Calculated properties

At the PBE+D3(BJ) level, VSnS2Se2 in P3m1, No. 156 (biaxially strained by +2.25% in the (0001) plane, cell otherwise fixed) shows a magnetization M of 0.2 μB/atom. According to GGA-PBEsol, Cs3GaO3 in C2/m, No. 12 has an average distance from the Cs site to its first coordination shell of 3.126 Å. According to PET-OMat-S (machine-learned potential), TiTaO4 in Cmmm has a cell volume per atom of 11 Å3/atom. At the revPBE level, TlGaF4 in I-4m2, No. 119 shows a calculated lowest direct band-gap energy E_dir of 4.751 eV. According to PET-OMAD-S (machine-learned potential), In4PO4I in C2/m, No. 12 (uniaxial [100] strain of +1%) has a cell volume per atom of 19 Å3/atom. According to GGA-PBE, InGaPAs in Cm has a minimum first-shell coordination distance d_min of As of 2.458 Å and a longest As–neighbour distance in the first coordination sphere of 2.654 Å. According to GGA-PBEsol, a 2D slab of HfSe2 has an ionization potential of 5.5 eV. At the WC level, CuAu-ordered In0.5Ga0.5P in P-4m2, No. 115 shows a cell volume per atom of 23 Å3/atom.